{"formula": "In4BAs5", "sg": "I-4", "xc": "r2SCAN", "mean electron effective mass [m_e]": 0.03}